## Li2NbO3 (C2/m, monoclinic), (0 1 0) facet, 13.2 Å thick
SevenNet-0 (machine-learned potential) results
surface energy σ: 1.39 J/m²

## LaFeF6 (Fm-3m), (001) surface, 12.8 Å film
r²SCAN results
calculated E_g: 1.84 eV

## Zr2Pt9Sn (P4/mmm, tetragonal)
HSE06 results
DOS within ~0.4 eV of E_F: 0.174 states/eV per atom

## TiCo, (001) surface slab, ~8 Å thick, outermost Co replaced by Al
r²SCAN results
workfunction: 4.68 eV

## ZrPdIn5 (P4/mmm, tetragonal), Cu at the Pd position, substitution level 1/4
PET-OMat-S (machine-learned potential) results
energy of substitution: 1.37 eV

## Fe5Co6In (C2/m)
r²SCAN results
average volume per atom: 12.0 Å³/atom

## LiSbF6 (R-3, rhombohedral)
HSE06 results
calculated minimum direct energy gap: 7.674 eV

## Ca5Mg (P4/mmm, tetragonal), neutral O interstitial, 24 atoms per supercell
r²SCAN results
DOS within ~0.4 eV of E_F: 0.964 states/eV per atom

## TbGa2 (P6/mmm), (11-20) surface, 8.4 Å film
PBEsol+U+SOC results
workfunction: 4.32 eV

## Al3B2As5 (Cm), P substituting for As (next to 2 Al and 2 B), 1 in 25
HSE06 results
calculated widest DOS gap near the Fermi level E_F: 1.368 eV
calculated E_LUMO − E_HOMO: 1.368 eV

## B2PAs (Cm, monoclinic), neutral vacancy on the As sublattice, biaxial ε_∥ = +1.2% in (10-10) ({211} in cubic indices), 36 atoms/cell, μ_i from the pure elements
r²SCAN results
remark: doubtful: it includes the strain energy of another functional's geometry
formation energy E_f: 5.31 eV

## NbAu2 (Cmcm, orthorhombic), (0 0 1) facet, 9.6 Å thick
HSE06 results
remark: doubtful: it includes the strain energy of another functional's geometry
surface energy σ: 1.08 J/m²

## CuAgAs2O4 (P1, triclinic)
B1WC results
remark: doubtful: it includes the strain energy of another functional's geometry
enthalpy of mixing ΔH_mix from the C2 end members CuAsO2 and AgAsO2: 27.55 meV atom⁻¹

## BaCu3O4 (Cmmm, orthorhombic)
vdW-DF-C09 results
DOS within ~0.4 eV of E_F: 0.361 states/eV per atom
largest single-site spin moment (m_max): 0.001 μB

## Hf4Zr3Ti3CuRh (R3m, rhombohedral)
PET-OMAD-S (machine-learned potential) results
formation energy: -0.08 eV atom⁻¹

## YRuIn3 (Pm-3m, cubic), Pt at the Ru position, substitution level 1/6
r²SCAN results
remark: doubtful
energy of substitution: -1.12 eV